Relaxed structures from a DFT study of Zn on Al's site near the interface of amorphous Al2O3 on amorphous InGa3Zn2O8

They can include metastable forms and reference structures, such as a clean host or a free molecule. Learned potentials proposed many of the starting structures, and made any amorphous part.

A periodic cell (Al51Ga30In10O158Zn21, charge +1), relaxed in r2SCAN:
270
Lattice="11 0 0 0 11 0 0 0 25.3497" pbc="T T T"
Ga 8.375 3.917 0.167
O 5.591 6.999 0.203
O 7.921 9.48 0.21
In 2.424 3.855 0.333
O 0.312 9.999 0.293
Zn 3.596 0.751 0.706
Zn 7.607 0.403 0.772
Ga 5.434 4.992 0.949
Ga 9.611 9.159 0.947
O 3.617 5.441 1.11
O 8.935 5.485 1.097
Ga 3.2 7.259 1.069
O 5.668 3.087 1.247
In 10.93 6.227 1.292
O 1.418 7.786 1.279
O 8.907 2.844 1.59
Zn 10.858 2.95 1.649
O 0.325 1.074 1.736
O 2.922 2.344 1.69
O 3.291 10.176 1.756
Zn 1.437 9.857 1.917
O 6.261 0.323 2.192
O 8.991 10.599 2.159
O 0.67 4.513 2.379
O 9.79 7.849 2.367
Ga 5.996 2.043 2.673
O 5.916 5.536 2.701
Zn 8.244 6.443 2.689
O 3.929 7.796 2.702
O 7.085 8.025 2.732
Ga 10.29 0.45 3.16
Zn 8.62 3.722 3.247
Ga 5.571 7.282 3.37
In 7.295 9.97 3.438
Ga 2.778 2.052 3.469
Ga 3.862 9.926 3.462
O 0.367 9.894 3.609
O 4.609 2.547 3.885
O 7.258 2.468 3.936
Zn 4.739 4.581 3.892
O 0.909 6.761 3.895
Ga 10.688 8.13 3.968
Ga 1.222 4.841 4.101
O 2.861 0.385 4.159
O 9.976 1.882 4.304
O 8.598 5.305 4.254
Zn 2.753 7.167 4.298
O 5.434 9.716 4.381
O 1.728 2.985 4.604
O 3.08 5.258 4.652
O 8.602 10.681 4.926
O 2.974 8.93 4.993
Zn 1.609 10.361 5.146
Ga 8.269 1.531 5.207
O 5.204 7.215 5.176
Ga 5.436 2.47 5.592
O 5.857 4.281 5.592
O 9.982 8.03 5.631
O 0.474 4.725 5.839
Zn 10.654 2.933 5.887
Ga 4.624 8.851 5.983
O 6.608 1.161 6.108
In 7.765 5.016 6.198
Zn 4.75 5.852 6.412
O 8.702 2.893 6.49
In 2.386 3.873 6.56
Zn 10.71 6.364 6.594
In 9.086 9.594 6.696
O 0.55 10.307 6.695
O 4.006 2.456 6.761
O 4.504 10.457 6.979
O 7.048 9.17 7.193
O 0.914 2.468 7.446
Ga 6.28 10.824 7.388
O 9.147 5.765 7.471
O 1.307 7.081 7.455
O 6.275 6.004 7.642
O 3.588 5.109 7.746
Zn 1.482 0.604 7.775
O 4.197 8.049 7.767
Ga 0.829 8.766 7.786
O 8.83 0.272 8.059
Ga 4.418 1.928 8.467
In 8.015 2.229 8.477
O 10.087 8.894 8.491
O 6.103 1.178 8.701
Zn 2.854 6.724 8.697
Ga 3.838 9.793 8.667
In 6.164 7.822 8.773
O 3.124 0.742 8.9
O 2.013 9.53 8.917
Ga 5.438 4.838 8.955
O 7.112 4.007 9.099
Ga 0.351 2.743 9.229
Zn 8.761 5.138 9.24
O 9.628 3.226 9.518
O 5.475 9.711 9.605
O 0.241 0.873 9.703
O 4.489 3.311 9.666
O 1.618 3.962 9.798
Ga 9.587 10.916 9.759
Ga 9.49 7.916 9.932
O 4.849 6.312 9.959
O 7.77 7.318 9.975
O 10.06 6.234 10.347
Zn 1.899 0.05 10.382
O 8.203 0.984 10.548
Zn 6.292 0.231 10.561
O 2.099 6.948 10.598
Ga 3.071 3.357 10.827
O 9.802 9.479 10.995
In 0.754 5.419 11.145
O 3.004 9.814 11.319
O 2.447 1.764 11.527
In 9.132 2.566 11.65
Zn 7.863 6.291 11.732
Ga 4.457 6.359 11.765
Ga 2.211 8.296 11.886
O 5.318 1.025 12.046
O 10.996 3.515 11.957
O 3.528 4.681 12.042
O 8.239 4.447 12.148
O 6.102 6.879 12.41
Zn 3.683 0.168 12.526
O 10.301 1.083 12.828
Ga 1.081 1.561 12.811
Ga 9.871 9.1 12.844
O 3.508 7.464 12.961
O 8.528 7.82 12.955
O 0.654 8.327 12.992
O 0.628 5.638 13.263
Ga 6.189 1.863 13.391
O 1.972 0.068 13.497
Ga 6.768 8.227 13.527
O 8.035 2.105 13.616
O 5.996 3.674 13.655
Al 0.069 4.044 13.671
Zn 4.115 4.128 13.764
Al 7.842 4.072 13.831
O 6.597 10.024 13.757
O 1.306 2.856 14.071
Al 0.729 7.046 14.262
O 9.744 10.016 14.431
Ga 9.468 0.936 14.586
O 9.573 4.011 14.594
O 7.528 5.585 14.792
Al 3.768 7.483 14.796
O 4.236 5.694 15.012
O 5.539 1.349 15.1
O 5.799 7.603 15.077
O 3.392 9.286 15.065
Al 2.025 10.459 15.126
O 2.12 6.775 15.253
O 10.37 7.269 15.324
Al 6.513 10.837 15.291
O 3.323 3.418 15.502
Al 5.909 5.775 15.617
Al 8.812 6.478 15.723
Al 1.492 2.498 15.843
O 8.104 0.354 15.905
O 10.585 1.887 15.896
Al 2.586 5.122 15.887
Al 9.989 8.981 15.932
O 2.328 0.935 16.032
O 0.719 9.634 16.041
O 0.893 4.268 16.142
O 8.309 8.205 16.072
Al 4.834 2.684 16.151
Al 9.916 3.568 16.398
O 5.876 4.106 16.472
O 5.785 9.806 16.499
Al 6.631 8.208 16.71
Al 4.117 9.357 16.694
O 8.191 2.854 16.929
O 9.081 5.174 16.926
O 4.141 7.652 17.01
O 6.765 6.363 17.165
Al 7.414 4.399 17.334
Al 8.085 1.199 17.468
O 4.394 1.911 17.636
O 2.74 5.314 17.628
O 2.981 10.169 17.648
O 1.645 2.509 17.806
Al 1.216 9.591 17.771
Al 2.766 0.995 17.903
O 10.293 9.088 18.127
O 10.396 3.439 18.247
Al 1.302 4.328 18.247
Al 2.995 6.983 18.167
O 6.648 0.615 18.332
O 1.51 7.933 18.252
O 6.959 8.544 18.432
O 9.463 0.788 18.504
O 1.011 0.174 18.6
Al 0.034 1.784 18.572
O 0.237 5.701 18.649
Al 7.366 6.841 18.898
Al 9.576 5.03 18.991
Al 10.865 7.413 18.982
O 7.625 4.733 19.059
O 9.102 6.84 19.101
Al 5.214 1.54 19.178
Al 6.503 10.06 19.346
Al 9.561 10.215 19.364
O 3.497 0.904 19.662
O 4.895 9.318 19.748
O 3.591 6.821 19.804
O 2.055 4.217 20.028
O 5.983 2.912 20.099
O 6.086 6.433 20.058
O 8.051 10.007 20.25
O 0.6 1.869 20.278
Al 1.136 0.114 20.478
Al 6.268 4.69 20.452
O 5.804 0.456 20.619
O 2.27 9.689 20.643
O 0.281 7.478 20.712
Al 5.043 7.789 20.697
Al 3.927 10.48 20.69
O 9.861 4.707 20.755
Al 3.061 5.483 20.801
O 10.573 10.311 20.771
Al 1.469 3.024 21.219
Al 6.628 1.826 21.429
O 4.514 4.709 21.503
Al 0.191 5.786 21.559
Al 1.844 8.102 21.565
O 6.379 8.422 21.774
O 8.341 2.192 21.905
O 7.298 4.706 21.893
O 1.939 6.234 21.914
Al 7.72 9.478 21.915
Al 8.883 3.957 22.043
O 3.75 8.056 22.005
O 2.854 2.421 22.213
O 1.156 0.369 22.277
O 0.621 3.99 22.38
O 4.028 10.877 22.523
Al 10.761 10.177 22.583
Al 4.255 3.394 22.662
O 9.26 9.049 22.702
O 5.711 2.391 22.837
O 7.215 0.009 22.872
Al 2.608 0.835 23.048
O 10.223 6.041 23.016
O 0.936 8.821 23.069
Al 8.511 1.247 23.441
Zn 6.783 5.742 23.369
Al 9.471 7.492 23.569
Al 4.247 8.162 23.638
Al 5.505 10.903 23.551
O 9.275 3.789 23.84
O 10.065 0.489 23.853
Al 0.01 4.281 23.978
O 7.811 7.202 24.044
O 5.127 6.641 24.161
O 5.492 9.268 24.249
O 4.127 3.556 24.415
O 2.155 0.714 24.711
O 7.6 1.875 24.833
Al 5.797 2.617 24.772
O 2.921 8.145 24.766
Al 1.095 8.475 24.838
O 5.143 0.929 24.919
O 6.651 4.43 24.889
Al 6.812 8.302 24.941
O 0.482 2.771 25.043
O 0.992 5.296 25.046
O 10.355 7.803 25.071
Al 0.429 0.883 25.195

A periodic cell (Al51Ga30In10O158Zn21, net moment 1 μB), relaxed in r2SCAN:
270
Lattice="11 0 0 0 11 0 0 0 25.3497" pbc="T T T"
O 7.947 9.522 0.221
Ga 8.377 3.926 0.255
O 0.241 9.965 0.266
In 2.545 4.02 0.453
Ga 5.468 5.71 0.495
Zn 3.56 0.722 0.668
Zn 7.687 0.425 0.801
O 5.836 7.51 1.028
Ga 9.6 9.112 0.968
O 3.663 5.686 1.066
Ga 3.196 7.501 1.131
O 5.516 2.946 1.236
O 8.987 5.426 1.223
In 10.957 6.203 1.26
O 1.375 7.827 1.259
O 8.969 2.762 1.593
O 2.979 2.359 1.674
Zn 10.935 2.878 1.69
O 3.27 10.137 1.711
O 0.383 0.98 1.787
Zn 1.391 9.976 1.915
O 6.302 0.264 2.184
O 9 10.567 2.206
O 0.827 4.472 2.308
O 9.832 7.803 2.353
O 5.984 5.5 2.593
Ga 6.042 1.972 2.69
Zn 8.256 6.367 2.79
O 3.885 7.899 2.805
Ga 5.635 7.278 3.104
Ga 10.284 0.408 3.213
Zn 8.716 3.645 3.259
O 7.306 7.933 3.404
Ga 3.834 9.866 3.446
Ga 2.819 2.037 3.464
In 7.302 9.962 3.522
O 0.364 9.861 3.631
Zn 4.834 4.584 3.756
O 7.294 2.43 3.936
O 4.649 2.51 3.878
O 1.009 6.737 3.883
Ga 10.747 8.075 3.949
O 2.812 0.35 4.081
Ga 1.297 4.832 4.066
O 10.008 1.905 4.287
O 8.758 5.193 4.305
Zn 2.875 7.125 4.406
O 5.397 9.86 4.418
O 1.73 2.943 4.585
O 3.15 5.153 4.618
O 5.05 7.234 5.045
O 8.67 10.71 4.96
O 2.932 8.947 5.068
Zn 1.595 10.363 5.147
Ga 8.323 1.543 5.237
O 5.93 4.285 5.549
Ga 5.49 2.489 5.572
O 10.1 8.021 5.646
O 0.562 4.729 5.823
Zn 10.726 2.946 5.859
Ga 4.631 8.868 5.94
O 6.668 1.203 6.154
In 7.837 5.001 6.198
Zn 4.849 5.869 6.318
O 8.782 2.888 6.507
In 2.47 3.875 6.508
Zn 10.777 6.345 6.59
O 4.058 2.442 6.743
In 9.149 9.574 6.692
O 0.565 10.319 6.721
O 4.551 10.461 6.998
O 7.108 9.176 7.198
O 0.969 2.478 7.437
Ga 6.327 10.822 7.375
O 9.215 5.758 7.482
O 1.366 7.058 7.484
O 6.335 6.029 7.592
O 3.698 5.104 7.698
Zn 1.529 0.617 7.753
O 4.245 8.056 7.758
Ga 0.881 8.753 7.77
O 8.861 0.261 8.07
Ga 4.454 1.91 8.452
In 8.032 2.218 8.462
O 10.138 8.867 8.483
O 6.13 1.153 8.718
Zn 2.938 6.718 8.67
In 6.203 7.823 8.745
Ga 3.88 9.778 8.662
O 3.146 0.742 8.897
Ga 5.438 4.838 8.872
O 2.055 9.513 8.918
O 7.12 4.008 9.031
Ga 0.369 2.747 9.203
Zn 8.78 5.136 9.234
O 9.643 3.223 9.515
O 4.512 3.303 9.643
O 5.494 9.679 9.64
O 0.257 0.883 9.713
O 1.635 3.962 9.789
Ga 9.604 10.923 9.767
O 4.866 6.3 9.917
Ga 9.525 7.899 9.913
O 7.804 7.293 9.952
Zn 1.911 0.037 10.357
O 10.097 6.228 10.359
Zn 6.307 0.215 10.563
O 8.215 0.982 10.557
O 2.173 6.932 10.619
Ga 3.096 3.346 10.798
O 9.809 9.47 10.984
In 0.796 5.415 11.143
O 3.001 9.82 11.333
O 2.461 1.766 11.518
In 9.143 2.575 11.634
Zn 7.843 6.295 11.711
Ga 4.422 6.37 11.713
Ga 2.212 8.303 11.891
O 5.318 1.034 12.032
O 0.01 3.514 11.959
O 3.523 4.678 12.02
O 8.232 4.45 12.123
O 6.075 6.891 12.37
Zn 3.673 0.193 12.514
O 10.295 1.087 12.812
Ga 1.074 1.577 12.78
Ga 9.858 9.093 12.83
O 8.506 7.823 12.941
O 3.504 7.463 12.96
O 0.646 8.326 12.988
O 0.634 5.639 13.264
Ga 6.184 1.876 13.374
O 1.959 0.084 13.486
Ga 6.74 8.231 13.494
O 8.028 2.113 13.602
O 5.989 3.686 13.638
Al 0.075 4.047 13.674
Zn 4.105 4.139 13.745
O 6.58 10.027 13.736
Al 7.837 4.08 13.807
O 1.305 2.849 14.063
Al 0.716 7.049 14.262
O 9.729 10.019 14.412
Ga 9.459 0.939 14.563
O 9.563 4.011 14.573
O 7.517 5.599 14.757
Al 3.754 7.483 14.782
O 4.22 5.695 15.006
O 5.53 1.358 15.082
O 5.773 7.609 15.052
O 3.362 9.285 15.058
Al 2.006 10.47 15.108
O 2.108 6.78 15.255
O 10.35 7.28 15.315
Al 6.498 10.842 15.269
O 3.314 3.42 15.489
Al 5.899 5.778 15.588
Al 8.786 6.492 15.71
Al 1.483 2.496 15.834
O 8.091 0.354 15.885
O 10.571 1.885 15.879
Al 2.572 5.119 15.879
Al 9.969 8.995 15.924
O 2.324 0.935 16.029
O 0.697 9.657 16.027
Al 4.824 2.689 16.138
O 0.877 4.268 16.106
O 8.286 8.222 16.052
Al 9.901 3.569 16.376
O 5.869 4.112 16.446
O 5.757 9.813 16.469
Al 6.606 8.218 16.686
Al 4.093 9.361 16.679
O 8.176 2.851 16.915
O 9.054 5.173 16.895
O 4.126 7.659 17.016
O 6.753 6.378 17.124
Al 7.399 4.397 17.314
Al 8.073 1.196 17.449
O 4.39 1.926 17.628
O 2.713 5.309 17.622
O 2.974 10.175 17.654
O 1.631 2.516 17.795
Al 1.199 9.611 17.756
Al 2.762 1.006 17.902
Al 2.951 6.986 18.145
O 10.26 9.103 18.102
O 10.384 3.441 18.214
Al 1.259 4.334 18.24
O 1.476 7.945 18.201
O 6.633 0.612 18.3
O 6.917 8.555 18.409
O 9.438 0.781 18.502
O 0.995 0.182 18.593
Al 0.012 1.786 18.565
O 0.193 5.723 18.566
Al 7.328 6.842 18.868
Al 10.836 7.423 18.943
O 7.6 4.762 19.029
Al 9.547 5.04 18.966
O 9.067 6.859 19.076
Al 5.215 1.558 19.177
Al 6.489 10.085 19.331
Al 9.522 10.204 19.364
O 3.501 0.915 19.646
O 3.486 6.851 19.808
O 4.917 9.331 19.821
O 1.948 4.247 20.036
O 5.989 6.418 19.965
O 5.98 2.939 20.077
O 0.569 1.868 20.267
O 8.013 9.964 20.258
Al 6.234 4.697 20.435
Al 1.097 0.114 20.479
O 5.828 0.501 20.602
O 2.251 9.7 20.624
O 9.865 4.693 20.691
O 0.287 7.49 20.661
Al 4.967 7.757 20.668
Al 3.896 10.501 20.693
Al 2.977 5.495 20.806
O 10.537 10.304 20.764
Al 1.381 3.044 21.235
Al 6.617 1.894 21.449
O 4.441 4.705 21.435
Al 0.105 5.827 21.54
Al 1.831 8.113 21.562
O 6.46 8.192 21.767
O 7.251 4.861 21.884
O 1.859 6.233 21.948
Al 7.683 9.446 21.933
O 8.29 2.316 21.981
O 3.742 8.047 22.01
O 2.785 2.459 22.222
Al 8.894 4.259 22.166
O 1.125 0.372 22.267
O 0.504 3.98 22.412
O 4.008 10.916 22.482
Al 10.715 10.169 22.582
Al 4.2 3.45 22.668
O 9.214 9.035 22.714
O 5.671 2.475 22.829
O 9.839 6.061 22.76
Zn 6.633 6.4 22.831
O 7.159 10.982 22.852
Al 2.581 0.846 23.041
O 0.904 8.821 23.043
Al 8.461 1.268 23.43
Al 9.343 7.48 23.605
Al 5.451 10.821 23.552
Al 4.257 7.92 23.667
O 10.018 0.48 23.824
O 9.279 3.842 23.954
O 5.086 6.417 24.033
Al 0.055 3.992 24.078
O 7.729 7.218 24.208
O 5.47 9.167 24.171
O 4.064 3.541 24.419
O 2.12 0.611 24.691
O 2.899 8.166 24.74
O 7.554 1.856 24.837
Al 5.731 2.604 24.753
Al 1.075 8.47 24.814
O 5.084 0.901 24.863
O 0.951 5.19 25.006
O 10.36 7.727 25.024
O 0.471 2.615 25.098
Al 6.739 8.34 25.129
Al 0.401 0.797 25.186
O 6.586 4.308 25.194

A periodic cell (Al51Ga30In10O158Zn21, net moment 1 μB), relaxed in r2SCAN:
270
Lattice="11 0 0 0 11 0 0 0 25.3497" pbc="T T T"
Ga 8.361 3.931 0.215
O 7.849 9.421 0.266
O 0.273 9.921 0.306
In 2.484 3.883 0.437
O 5.513 7.142 0.531
Zn 7.561 0.355 0.749
Zn 3.591 0.694 0.69
Ga 5.491 5.171 0.934
Ga 9.568 9.099 0.938
Ga 3.382 7.319 1.007
O 3.639 5.454 1.185
O 8.95 5.475 1.155
In 10.965 6.191 1.248
O 1.486 7.721 1.22
O 5.683 3.142 1.265
O 8.941 2.838 1.613
O 2.934 2.281 1.696
Zn 10.886 2.877 1.7
O 0.338 1 1.769
O 3.279 10.128 1.755
Zn 1.436 9.709 1.915
O 6.249 0.321 2.205
O 8.978 10.559 2.169
O 0.753 4.465 2.336
O 9.838 7.805 2.338
Ga 6.003 2.057 2.653
Zn 8.276 6.415 2.744
O 5.967 5.528 2.76
O 3.934 7.814 2.761
O 7.185 8.003 2.97
Ga 10.288 0.382 3.172
Zn 8.63 3.699 3.266
Ga 5.594 7.275 3.386
Ga 2.794 2.001 3.474
Ga 3.853 9.871 3.464
In 7.283 9.993 3.476
O 0.373 9.83 3.612
O 4.616 2.529 3.89
Zn 4.749 4.558 3.867
O 0.924 6.717 3.885
O 7.259 2.443 3.952
Ga 10.689 8.075 3.966
Ga 1.246 4.809 4.082
O 2.865 0.342 4.17
O 9.997 1.844 4.302
O 8.664 5.26 4.3
Zn 2.769 7.134 4.3
O 5.417 9.735 4.414
O 1.733 2.946 4.596
O 3.095 5.214 4.663
O 2.947 8.897 5.035
O 8.629 10.67 4.951
Zn 1.595 10.33 5.142
Ga 8.295 1.518 5.218
O 5.17 7.211 5.196
Ga 5.47 2.456 5.578
O 5.884 4.266 5.601
O 10.001 7.996 5.637
O 0.5 4.697 5.83
Zn 10.691 2.9 5.867
Ga 4.601 8.841 5.996
O 6.634 1.148 6.125
In 7.791 4.989 6.221
Zn 4.777 5.824 6.408
O 8.739 2.865 6.506
In 2.419 3.856 6.537
Zn 10.73 6.331 6.592
In 9.114 9.573 6.71
O 0.537 10.286 6.696
O 4.035 2.441 6.753
O 4.518 10.44 7.004
O 7.077 9.162 7.219
O 0.945 2.445 7.444
Ga 6.295 10.809 7.392
O 9.177 5.736 7.494
O 1.334 7.048 7.453
O 6.293 6 7.65
Zn 1.501 0.573 7.766
O 3.614 5.086 7.752
O 4.2 8.042 7.803
Ga 0.847 8.733 7.771
O 8.854 0.252 8.095
Ga 4.435 1.917 8.462
In 8.035 2.215 8.491
O 10.11 8.83 8.475
O 6.118 1.165 8.708
Zn 2.868 6.697 8.706
Ga 3.851 9.781 8.693
In 6.174 7.817 8.777
O 3.139 0.735 8.899
O 2.011 9.539 8.894
Ga 5.447 4.827 8.951
O 7.125 3.995 9.086
Ga 0.37 2.733 9.214
Zn 8.774 5.126 9.262
O 9.653 3.224 9.54
O 5.488 9.701 9.633
O 0.246 0.875 9.724
O 4.501 3.297 9.668
O 1.612 3.956 9.82
Ga 9.586 10.939 9.803
Ga 9.504 7.903 9.93
O 4.859 6.296 9.966
O 7.779 7.319 9.981
Zn 1.903 0.04 10.368
O 10.056 6.225 10.389
Zn 6.302 0.235 10.568
O 8.206 1.011 10.573
O 2.091 6.928 10.605
Ga 3.08 3.349 10.823
O 9.803 9.476 10.991
In 0.744 5.392 11.193
O 3.013 9.798 11.295
O 2.457 1.745 11.499
In 9.168 2.598 11.675
Zn 7.867 6.306 11.734
Ga 4.459 6.358 11.768
Ga 2.207 8.289 11.874
O 5.319 1.027 12.049
O 3.539 4.674 12.041
O 0.014 3.528 12.064
O 8.209 4.453 12.129
O 6.101 6.894 12.413
Zn 3.678 0.167 12.506
O 10.295 1.045 12.801
Ga 1.069 1.546 12.763
Ga 9.873 9.115 12.846
O 3.51 7.476 12.957
O 8.529 7.835 12.964
O 0.651 8.34 12.986
O 0.677 5.654 13.293
Ga 6.197 1.865 13.39
O 1.97 0.047 13.472
Ga 6.767 8.241 13.528
O 8.041 2.107 13.613
O 5.999 3.676 13.662
Al 0.179 4.065 13.841
Zn 4.115 4.121 13.762
Al 7.844 4.088 13.82
O 6.599 10.038 13.761
O 1.398 2.782 14.026
Al 0.737 7.077 14.271
O 9.737 10.025 14.438
Ga 9.467 0.941 14.57
O 9.555 4.017 14.576
O 7.523 5.608 14.778
Al 3.775 7.509 14.791
O 4.227 5.71 14.997
O 5.543 1.362 15.104
O 5.791 7.621 15.077
O 3.412 9.309 15.074
Al 2.042 10.476 15.111
O 2.129 6.83 15.268
O 10.372 7.294 15.329
Al 6.511 10.847 15.297
O 3.334 3.436 15.509
Al 5.902 5.796 15.606
Al 8.808 6.503 15.707
Al 1.533 2.512 15.802
O 0.863 4.303 15.842
Al 2.566 5.146 15.847
O 8.101 0.373 15.904
O 10.591 1.906 15.868
Al 9.992 9.005 15.95
O 2.35 0.948 16.028
O 0.73 9.662 16.025
O 8.305 8.224 16.071
Al 4.844 2.702 16.152
Al 9.886 3.575 16.362
O 5.875 4.132 16.463
O 5.787 9.815 16.503
Al 6.635 8.222 16.72
Al 4.121 9.365 16.714
O 8.183 2.877 16.932
O 9.073 5.194 16.907
O 4.134 7.656 17.02
O 6.758 6.383 17.156
Al 7.404 4.431 17.329
Al 8.07 1.219 17.464
O 4.408 1.946 17.644
O 2.674 5.31 17.595
O 2.987 10.2 17.65
O 1.655 2.581 17.752
Al 1.228 9.635 17.754
Al 2.784 1.031 17.897
Al 2.961 6.983 18.146
O 10.282 9.133 18.089
O 10.431 3.48 18.18
O 1.5 7.97 18.221
O 6.642 0.632 18.326
Al 1.314 4.343 18.354
O 6.949 8.557 18.445
O 9.465 0.824 18.482
Al 0.032 1.814 18.523
O 1.014 0.225 18.567
O 0.24 5.739 18.587
Al 9.577 5.065 18.941
Al 7.357 6.851 18.905
Al 10.859 7.448 18.941
O 7.626 4.782 19.047
O 9.103 6.875 19.063
Al 5.23 1.573 19.197
Al 9.55 10.251 19.347
Al 6.49 10.084 19.365
O 3.497 0.954 19.658
O 4.852 9.365 19.691
O 3.548 6.813 19.784
O 6.054 6.448 20.045
O 6.011 2.941 20.107
O 2.021 4.246 20.074
O 0.594 1.913 20.231
O 8.053 10.059 20.238
Al 1.109 0.161 20.465
Al 6.279 4.713 20.472
O 5.816 0.493 20.622
Al 5.015 7.83 20.644
O 2.237 9.748 20.609
O 9.916 4.703 20.662
O 0.284 7.523 20.664
Al 3.906 10.513 20.679
Al 3.035 5.518 20.846
O 10.559 10.338 20.754
Al 1.413 3.038 21.252
Al 6.662 1.87 21.468
O 4.48 4.7 21.493
Al 0.122 5.854 21.531
Al 1.818 8.157 21.539
O 6.352 8.512 21.67
O 7.327 4.78 21.891
O 1.871 6.259 21.933
O 3.7 8.131 21.923
Al 7.695 9.541 21.911
O 8.36 2.299 21.962
Al 8.978 4.186 22.122
O 1.115 0.424 22.261
O 2.801 2.457 22.252
O 0.505 3.968 22.404
O 4.014 10.925 22.497
Al 10.725 10.197 22.579
Al 4.231 3.412 22.691
O 9.216 9.072 22.704
O 9.878 6.052 22.769
O 7.202 0.071 22.867
O 5.705 2.443 22.851
O 0.915 8.852 23.039
Al 2.579 0.836 23.052
Zn 6.664 5.774 23.346
Al 8.521 1.326 23.465
Al 5.485 10.883 23.543
Al 9.329 7.489 23.555
Al 4.244 8.073 23.561
O 4.914 6.438 23.737
O 10.048 0.481 23.876
O 9.316 3.777 23.935
Al 0.078 3.986 24.074
O 7.695 7.212 24.096
O 5.463 9.223 24.18
O 4.098 3.517 24.445
O 2.148 0.574 24.704
O 2.919 8.143 24.696
Al 5.779 2.64 24.806
Al 1.098 8.433 24.799
O 5.155 0.914 24.923
O 7.59 1.889 24.873
O 6.658 4.47 24.904
O 0.962 5.183 25.004
O 10.345 7.731 25.001
O 0.547 2.617 25.101
Al 6.672 8.242 25.056
Al 0.439 0.771 25.241
